{"formula": "orthorhombic Sr2PdPtGe6", "sg": "Amm2", "xc": "HSE06 hybrid DFT", "formation energy [eV/atom]": -0.62}